crystal  space group  case  functional  remark  result
tetragonal Ti2N  P4_2/mnm  Zr diffusion via vacancies, substitutional on the Ti site, paired with a Ti vacancy, chemical potentials limited by the elemental phases or spontaneous vacancy formation, competing compounds neglected  DFT-r2SCAN  this method missed its lab check; diffusion in real samples may be far faster  E_a for diffusion, equilibrium c_v, Ti-rich 6.11 eV; E_a for diffusion, equilibrium c_v, N-rich 3.91 eV
the gas-phase ligand exchange NbCp(CO)4 + AlCl3 → NbCl(CO)4 + AlCpCl2  -  -  transition-state theory with Eckart tunneling on PW6B95-D3(BJ)//ωB97X-D3(BJ)  not checked against measurements; in ωB97M-V at 300 °C it's limited by the products' separation, so only an upper bound; one step's saddle wasn't found in DFT  log₁₀ of the second-order rate constant (cm³ molecule⁻¹ s⁻¹) in the infinite-pressure limit at 100 °C -29.7; log₁₀ of the second-order rate constant (cm³ molecule⁻¹ s⁻¹) in the infinite-pressure limit at 200 °C -25.2; log₁₀ of the second-order rate constant (cm³ molecule⁻¹ s⁻¹) in the infinite-pressure limit at 300 °C -22.3; log₁₀ of the second-order rate constant (cm³ molecule⁻¹ s⁻¹) in the infinite-pressure limit at 400 °C -20.3
Pt atom inserted into amorphous Ta4N5  -  largest interstitial voids as initial sites, relaxed, arithmetic mean over sites  RPBE on r2SCAN geometries  the same calculation in r2SCAN missed its lab check; a learned potential made the glass; other atoms move most in some hops; an estimate, as the glass settled further at some sites; some hops end in hardly any well; single hops understate the barrier to diffusion  dissolution energy at the saddle point of the lowest-barrier hop, relative to bulk Pt 1.99 eV
c-Si  -  Ge–Se defect pair (GeSi–SeSi), charge +1, spin 1/2, about C3v symmetry, nucleus: Se with 3 Si at 2.49 to 2.51 Å and 1 Ge at 2.66 Å, part of the defect, 2.66 Å from the atom with the most spin  DD-PBE0 on HSE06 geometries  probably depends on the cell's size  spin density integrated over the atom's Voronoi cell 0.033 electrons
tetragonal IrO2  P4_2/mnm  V_Ir–Ar complex  PBEsol on rescaled r2SCAN geometries  not checked against measurements  common logarithm of the vacancy content per matrix atom that puts half of the Ar in Ar–vacancy complexes at 100 °C -57.7; common logarithm of the vacancy content per matrix atom that puts half of the Ar in Ar–vacancy complexes at 400 °C -32.3; common logarithm of the vacancy content per matrix atom that puts half of the Ar in Ar–vacancy complexes at 800 °C -20.6
bare β-Ga2O3(010)  -  ordered monolayer of the phosphonic acid C4H11O3P (R-PO(OH)2 → RPO3H* + H*, R = butyl, H* on a surface anion), 2.91 molecules/nm², 2 per cell  optB88-vdW on rev-vdW-DF2 geometries  this kind of calculation missed its lab check; such changes were mostly too negative; protons moved, so the layer isn't quite the equation's product; includes a rearrangement of the surface  ΔΦ (vacuum level shift, no band bending) -0.93 eV
polar orthorhombic (Pca21) Hf0.25Zr0.75O2 with Y on 6.25% of the cation sites and compensating vacancies on 1.56% of the O sites  -  σ = 0, Zr23Hf7Y2O63 SQS (one configuration), monodomain, direction 1 = longest axis, direction 3 = +P defined from the fluorite structure  DFT-HSE06  not checked against measurements  stiffness coefficient C11 342 GPa; stiffness coefficient C22 391 GPa; stiffness coefficient C33 390 GPa; stiffness coefficient C23 129 GPa; stiffness coefficient C13 103 GPa; stiffness coefficient C12 135 GPa
amorphous In-Ga-Zn oxide (In:Ga:Zn = 2:3:1)  -  O atom (neighbours Ga at 1.86 Å (which has 4 O), Ga at 1.90 Å (4 O), Ga at 2.09 Å (5 O)), defect-free, quenched sample 7, 1 eV broadening, energy scale calibrated to ZnO's measured peak  r2SCAN with a full core hole  such values missed their lab check; a learned potential made the glass  O K-edge onset energy (σ = 0.25 Mb) 532.80 eV; O K-edge XAS centroid (528–548 eV) 538.37 eV; oxygen K-edge absorption peak energy (1st of 3 peaks) 534.8 eV; O K-edge absorption peak energy (2nd of 3 peaks) 537.5 eV; photon energy at the 3rd of 3 O K-edge absorption maxima 541.4 eV
Au/Fe(100) (single adatom)  -  -  RPBE  -  energy change on exchange with a top-layer atom 0.596 eV
zinc blende ZnS  F-43m  Mo incorporated on the Zn sublattice (MoZn), each chemical potential set to the energy per atom of the pure element  r2SCAN with HSE06 band edges  not checked against measurements  formation energy for E_F in the middle of the band gap 3.05 eV; q minimizing the formation energy E_f(q) at E_F = E_g/2 above the VBM 1 e
V_N–O complex near the Si3N4/polar GaN interface  -  6.0 Å into the GaN from its (000-1) nitrogen-face interface with Si3N4 (interface 2)  DFT-HSE06  one site in one model; not checked against measurements  energy released on binding a free O atom, with the defect in charge state +1 both before and after 7.85 eV; energy cost of removing the bound O as a free atom with the Fermi energy at the valence band edge E_v of GaN 7.20 eV; O removal energy referenced to the free atom at E_F = (E_c + E_v)/2 of GaN (positive if bound) 7.85 eV; E_bind(O) (isolated-atom reference, exothermic positive, E_F = E_CBM of GaN) 7.70 eV
H2 adsorbed on Al/Sc-terminated Al3Sc(111) precovered with 6.0 I per nm²  -  1.16 nm² cell  rev-vdW-DF2  -  H–H bond length in the adsorbate 0.75 angstrom
H-Ge(100) surface (2×1, 1 H on each dimer atom)  -  etch step (*Ge)GeF3 + HF(g) + NH3(g) → *GeH + GeF4(g) + NH3(g) (HF breaking the last Ge-Ge back bond, with NH3 as the proton's relay; once the site has reacted with 2 HF), lateral cell size: 1.28 nm²  r2SCAN+rVV10  not checked against measurements; may include the relief of strain in an etched pit  ΔE (separated reactants → separated products) 0.47 eV; energy of the adsorbed products relative to the separated reactants -0.13 eV; desorption energy E_des of both gas-phase products 0.61 eV
cubic BAs  -  Ge incorporated on the B sublattice (GeB), μ_tot(q = +1) = 0 μB, μ_tot(q = 0) = 1 μB  DD-r2SCAN + one-dimensional multiphonon theory with HSE06 coupling  other routes probably dominate; such values missed their lab check badly, and real capture can be far faster  direct MPE electron capture cross section at 300 K (initial charge +1) 2.2e-14 cm²
(112) symmetric tilt grain boundary about the [1-10] axis in θ-CuAl2, with Cl replacing Cu  -  1.21 at/nm² of solute  DFT-PBEsol  not checked against measurements; may include another fault beside the boundary; a lower structure may exist  segregation energy at the most favorable site relative to the corresponding bulk CuAl2 site, negative if segregating -1.55 eV
BH3/Mo(321) with 1.8 acac nm⁻² preadsorbed  -  1.67 nm² cell, acac: acetylacetonate  RPBE//rev-vdW-DF2  the same calculation in rev-vdW-DF2 missed its lab check on clean surfaces; the layer has a lower arrangement that the search missed  ΔE_ads (negative for stable adsorption) -2.40 eV